Simulation summary

intermediate 1 in the scission of the Ge-Si bond of SiGe (cluster model Ge(SiH3)(OH)F-SiH3) by HF in an aqueous medium, 3 further explicit waters, etchant at 1 mol/L, associative path; at this point: adduct by ωB97M-V/SMD//B3LYP-D4 => bond order (Wiberg) of the Ge–Si linkage to the departing fragment 0.94, IAO atomic charge at the Ge centre 0.93 e, IAO-derived partial atomic charge on the Si being displaced 0.41 e